Relaxed structures from a DFT study of the gas-phase protolysis GeH2(OH)2 + H2O → GeH(OH)3 + H2

They can include metastable forms and fragments. Learned potentials proposed many of the starting structures.

The reactants' complex (1 Ge, 6 H and 3 O atoms, singlet), relaxed in ωB97X-D3(BJ):
10
pbc="F F F"
O -1.263 1.122 0.305
H -1.291 0.395 0.948
Ge 0.305 1.11 -0.504
H 0.216 2.159 -1.618
H 1.481 1.272 0.464
O 0.582 -0.521 -1.215
H 0.014 -0.694 -1.974
O -0.36 -1.456 1.286
H 0.252 -1.881 1.897
H 0.064 -1.507 0.41
